r²SCAN+rVV10 run on Si₂₈B₆P₄O₇₅ glass (a borophosphosilicate with Si, B and P in the atomic proportions 14:3:2), reaction Si-O + HF → Si-F + H-O of one molecule with one Si-O bond, one representative site, d(Si–O) = 1.62 Å, ∠Si–O–Si = 143°, attacked Si bound to 4 O, leaving O to 2 Si (remark: the glass is a bond-switching model; the highest of 2 saddles) finished: zero-point energy correction to the transition-state energy relative to the free gas and the empty glass = 0.02 eV
r²SCAN+rVV10 run on amorphous HfO2, reaction Hf-O + NH3 → Hf-NH2 + H-O of one molecule with one Hf-O bond, at one 1.92 Å bond picked for a low transition state and for a low product, with the attacked Hf bonded to 7 O, and the leaving O to 2 Hf at an angle of 113° to the bond (remark: a learned potential made the glass; other bonds change too; the attacked bond doesn't fully break) finished: zero-point energy correction to the transition-state energy relative to the free gas and the empty glass = 0.03 eV, zero-point energy correction to the reaction energy (relative to the free gas and the empty glass) = 0.13 eV
r²SCAN+rVV10 run on amorphous SiC:H dielectric whose H atomic fraction is 42% (represented by Si₄₀C₄₄H₆₀), reaction Si-CH3 + H2 → Si-H + CH4 of one molecule with one Si-CH3 bond, for cleavage of one typical Si–C bond of length 1.86 Å, Si center bound to 4 C, departing C bound to 3 H and 1 Si, angles at C of 107°, 113° and 114° to the bond (remark: the glass is a bond-switching model; other bonds change too) finished: zero-point energy correction to the transition-state energy relative to the free gas and the empty glass = 0.12 eV
r²SCAN+rVV10 run on (0001) surface of β-Si₃N₄ covered by 6.0 NH₂ and 6.0 NH per nm², reaction N-H* + HfI4 → N-HfI3* + HI (first ligand exchange), 1.50 nm² simulation cell finished: ZPE(TS) − ZPE(separated reactants) = 0.00 eV, change in zero-point energy from the separated reactants to the separated products = -0.19 eV
r²SCAN+rVV10 run on a-Al₂O₃ slab with 7.2 surface OH per nm², reaction O-H* + RuCp2 → O-Ru(C5H5)* + CpH (RuCp2 = bis(cyclopentadienyl)ruthenium), 1.11 nm² periodic slab model (remark: one patch of a glass that a learned potential made; the slab has a lower form) finished: ΔZPE‡ relative to the separated reactants = 0.00 eV
r²SCAN+rVV10 run on OH-covered wurtzite ZnO(0001) with 5.6 bridging OH groups per nm², reaction O-H* + SiH2Cl2 → O-SiH2Cl* + HCl (first ligand exchange), 1.08 nm² simulation cell (remark: the polar slab has an unscreened field; the saddle covers only part of the step) finished: ZPE(TS) − ZPE(separated reactants) = 0.06 eV
r²SCAN+rVV10 run on adsorbate-free Si(001)-(2×1), reaction SiH2(g) → SiH2* (addition to dangling bonds; the Si atom bridges the two sites) at neighbouring atoms of two dimers in one row (bare Si and bare Si), 2.36 nm² simulation cell (remark: a structure isn't fully relaxed) finished: ZPE(TS) − ZPE(separated reactants) = 0.12 eV
r²SCAN+rVV10 run on SiO₂ in non-crystalline form, reaction Si-O + NH3 → Si-NH2 + H-O of one molecule with one Si-O bond, one representative site, d(Si–O) = 1.63 Å, ∠Si–O–Si = 125°, attacked Si bound to 4 O, leaving O to 2 Si (remark: a learned potential made the glass; rough, as the saddle's unstable mode wasn't resolved) finished: zero-point energy correction to the transition-state energy relative to the free gas and the empty glass = 0.06 eV
r²SCAN+rVV10 run on amorphous La2Si2O7, reaction La-O + H2O → La-OH + H-O of one molecule with one La-O bond, at one 2.64 Å bond picked as typical, with the attacked La bonded to 8 O, and the leaving O to 1 Si and 3 La at angles of 94°, 98° and 113° to the bond (remark: a learned potential made the glass; other bonds change too; the attacked bond doesn't fully break; a higher saddle may lie on the way) finished: zero-point energy correction to the transition-state energy relative to the free gas and the empty glass = 0.10 eV
r²SCAN+rVV10 run on borosilicate glass (BSG) with 4 B atoms per 15 Si atoms (Si₃₀B₈O₇₂ cell), reaction Si-O + HF → Si-F + H-O of one molecule with one Si-O bond, one representative site, d(Si–O) = 1.63 Å, ∠Si–O–Si = 126°, attacked Si bound to 4 O, leaving O to 2 Si (remark: the glass is a bond-switching model; the highest of 2 saddles) finished: zero-point energy correction to the transition-state energy relative to the free gas and the empty glass = 0.01 eV
r²SCAN+rVV10 run on phosphosilicate glass with one P to eight Si (modelled as Si32P4O74), reaction Si-O + HBr → Si-Br + H-O of one molecule with one Si-O bond, at one 1.63 Å bond picked for a low product, with the attacked Si bonded to 4 O, and the leaving O to 2 Si at an angle of 137° to the bond (remark: the glass is a bond-switching model; rough, as the saddle's unstable mode wasn't resolved) finished: zero-point energy correction to the transition-state energy relative to the free gas and the empty glass = 0.11 eV
r²SCAN+rVV10 run on hydroxylated monoclinic ZrO₂(1̄11) with 4.5 bridging OH nm⁻², reaction C4H9S* + H2 → BuSH + H* at a full inhibitor layer of butanethiol (bound by BuSH + OH* → C4H9S* + H2O; 3.0 per nm²), 1.33 nm² periodic slab model (remark: the reference surface relaxed to a lower form; the surface rearranged as it relaxed) finished: ΔZPE‡ relative to the separated reactants = 0.10 eV
r²SCAN+rVV10 run on hydrogenated silicon nitride glass (SiN:H, H atomic fraction 20%) represented by Si₄₄N₆₂H₂₆, reaction Si-N + H2 → Si-H + H-N of one molecule with one Si-N bond, attack at the Si of one SiN4 unit, 1.71 Å bond taken as typical, leaving N shared by 3 Si at 111° and 131° to this bond (remark: the glass is a bond-switching model; other bonds change too; the highest of 2 saddles; the attacked bond doesn't fully break) finished: zero-point energy correction to the transition-state energy relative to the free gas and the empty glass = 0.17 eV
r²SCAN+rVV10 run on organosilicate glass (SiCOH) with CH3/Si = 1 (Si₂₂C₂₂O₃₃H₆₆ model), reaction Si-CH3 + H2 → Si-H + CH4 of one molecule with one Si-CH3 bond, single site chosen for a low-energy product: bond length 1.85 Å, Si under attack with 3 O and 1 C neighbors, departing C with 3 H and 1 Si neighbors and angles to the bond of 110°, 110° and 113° (remark: the glass is a bond-switching model; other bonds change too) finished: zero-point energy correction to the transition-state energy relative to the free gas and the empty glass = 0.14 eV
r²SCAN+rVV10 run on amorphous SiOCN network in which 11% of the atoms are hydrogen (simulation cell Si₄₀O₄₀N₁₈C₁₀H₁₄), reaction Si-O + H2O → Si-OH + H-O of one molecule with one Si-O bond, one typical site, d(Si–O) = 1.66 Å, ∠Si–O–Si = 120°, attacked Si coordination 2 O + 1 N + 1 C, leaving O coordination 2 Si (remark: the glass is a bond-switching model; the attacked bond doesn't fully break) finished: zero-point energy correction to the transition-state energy relative to the free gas and the empty glass = 0.01 eV, zero-point energy correction to the reaction energy (relative to the free gas and the empty glass) = 0.12 eV
r²SCAN+rVV10 run on amorphous Si:H at 10 at.% H concentration (cell composition H₁₂Si₁₀₈), reaction Si-Si + NH3 → Si-NH2 + H-Si of one molecule with one Si-Si bond, for a typical Si–Si bond of 2.36 Å, with 4 Si neighbors on the attacked atom and 4 on the leaving atom, whose other bonds make angles of 88°, 102° and 111° with this bond (remark: a learned potential made the glass; other bonds change too; some cells of the glass have a lower form; a higher saddle may lie on the way) finished: zero-point energy correction to the transition-state energy relative to the free gas and the empty glass = -0.12 eV